Calculated properties

ZrSn(BO3)2 (R-3) by HSE06 → computed band gap 4.59 eV
NiCu2 (Immm) by r²SCAN → shear modulus 70 GPa, Young's modulus 187 GPa